Simulation summary

| Formula | Case | Method | Remark | Result |
|---|---|---|---|---|
| gaseous InCl(AsH3) | name: (arsine)chloroindium | binary-encounter-Bethe (BEB) theory on Hartree-Fock orbitals with an ωB97M-V threshold | not checked against measurements | electron-impact ionization rate constant (Maxwellian EEDF, Te = 2 eV) 5.5e-16 m³/s; electron-impact ionization rate constant (Maxwellian EEDF, Te = 3 eV) 4e-15 m³/s; electron-impact ionization rate constant (Maxwellian EEDF, Te = 5 eV) 2.3e-14 m³/s; electron-impact ionization rate constant (Maxwellian EEDF, Te = 10 eV) 1e-13 m³/s |
| gas-phase dissociative electron attachment e⁻ + SiHMe2Cl → SiHMeCl⁻ + CH3 | - | r2SCAN-D4//ωB97X-D3(BJ) | not checked against measurements | thermochemical threshold at 0 K 2.17 eV |